GaAl7N8 (space group Cm, monoclinic), yttrium at the aluminum position (YAl), ordered-alloy cell, site 2a, N coordination number 4, mean interatomic distance to these N atoms 1.90 Å
functional: r²SCAN with HSE06 band edges + a polaron self-interaction correction
remark: less sure for a partly filled d or f shell; the host's gap may be too narrow
transition level above valence band (+1/0): 0.41 eV
transition level below conduction band (+1/0): 4.82 eV

AlMe2(OiPr) adsorbed on bare bixbyite Y2O3(111), not dissociated, surface concentration 0.52E14 cm-2
functional: r²SCAN+rVV10
remark: not checked against measurements; counts from the monomer, though the vapour can be largely dimers
adsorption energy (negative if bound): -3.78 eV

elementary step SiCl2I2* + * → SiClI2* + Cl* on NiSi2(111) with Si termination
functional: r²SCAN+rVV10//rev-vdW-DF2
remark: the same calculation in rev-vdW-DF2 missed its lab check; a lower path, on which other bonds change too, may exist
activation barrier from the adsorbed reactant: 1.09 eV
energy of the transition state relative to the gas-phase reactant: 0.48 eV

wurtzite GaN (space group P63mc), substitutional technetium impurity at the gallium site, net spin 2 μB at charge +2 and 1 μB at charge +1
functional: r2SCAN meta-GGA
remark: from an extrapolated curve; such barriers missed their lab check, and real ones can be far lower
classical capture barrier from the configuration-coordinate curves (electron capture at charge +2): 0.30 eV

O vacancy with one extra N atom near the interface between (001)-oriented bixbyite In2O3 and an amorphous Al2O3 overlayer, z = 5.2 Å into amorphous Al2O3, with z = 0 at interface 1
functional: r2SCAN meta-GGA
remark: one site in one model; a metastable level in HSE06; includes a wider rearrangement of the stack; the same calculation in HSE06 missed its lab check
transition level above valence band of bixbyite In2O3 (+1/0): 1.01 eV

reaction Ni(cyclo[CCHCHCHCH])(NO)* → Ni(NO)* + cyclo[CCHCHCHCH]* on Ni/Si-terminated NiSi(111)
functional: harmonic transition-state theory on optB88-vdW//rev-vdW-DF2
remark: the same calculation in rev-vdW-DF2 missed its lab check on barriers
log10 of the forward rate constant in s⁻¹ (200 °C): 1.8
log10 of the forward rate constant in s⁻¹ (300 °C): 4.0
log10 of the forward rate constant in s⁻¹ (400 °C): 5.6
log10 of the backward rate constant in s⁻¹ (300 °C, per site at unit coverages): 2.8

gas-phase ion-pair formation e⁻ + CuCl(NMe3) → Cu(NMe3)⁺ + Cl⁻ + e⁻
functional: B2GP-PLYP-D3(BJ)//ωB97X-D3(BJ)
remark: not checked against measurements
thermochemical threshold energy at 0 K: 7.03 eV

bare Ru(0001), ordered monolayer of the carboxylic acid C3H6O2 (R-COOH → RCOO* + ½ H2, R = ethyl), 4.54 molecules per nm², 2 per cell
functional: optB88-vdW on rev-vdW-DF2 geometries
remark: this kind of calculation missed its lab check; such changes were mostly too negative; noisy by about 0.05 eV
change in work function on coating: -1.61 eV

one Co atom on defect-free freestanding single-layer GaS
functional: r²SCAN+rVV10
remark: not checked against measurements
barrier to pass through the sheet from its deepest site: 1.94 eV

gas-phase protolysis WH2Cp2 + N2H4 → WH(NH2NH)Cp2 + H2
functional: r²SCAN-D4//ωB97X-D3(BJ)
remark: the same calculation in ωB97M-V missed its lab check on activation energies
activation enthalpy at 298 K (from separated reactants, singlet path): 233.1 kJ/mol

monoclinic ZrO2(010) sandwiched between TiN(001) electrodes with an excess of 5.5 O atoms/nm², O atom (bonded to 3 Ti at 1.88 to 2.05 Å; bonded to the added Ti; 1.8 Å into the monoclinic ZrO2(010) from the electrode's outer plane) at Ti on Zr's site (3.0 Å into the monoclinic ZrO2(010) from the electrode's outer plane) in a stack
functional: PBEsol ΔSCF on r²SCAN geometries
remark: atoms' shifts narrowly missed their lab check; one small model of the interface; the shift's zero is unsure by a few tenths of an eV
core-level O 1s binding-energy shift (relative to the mean line 3 to 5.5 Å from the metal in the monoclinic ZrO2(010) without the defect): -0.55 eV
initial-state part of the O 1s shift (relative to the mean line 3 to 5.5 Å from the metal in the monoclinic ZrO2(010) without the defect): 0.20 eV
final-state (screening) part of the O 1s shift (relative to the mean line 3 to 5.5 Å from the metal in the monoclinic ZrO2(010) without the defect): -0.75 eV

amorphous InGaZnO4 generated with a cooling rate of 270 K/ps, O atom (bonded to 1 In, 1 Ga and 2 Zn; 2.56 Å from the defect) at an O vacancy (charge +2; the missing O was bonded to 1 In and 2 Zn; nearest metals Zn at 1.9 Å, Zn at 2.3 Å, In at 2.4 Å, Zn at 3.3 Å and In at 3.3 Å)
functional: r2SCAN meta-GGA
remark: such values missed their lab check; a learned potential made the glass
quadrupole coupling C_Q of ¹⁷O: 3.47 MHz
field-gradient asymmetry η: 0.71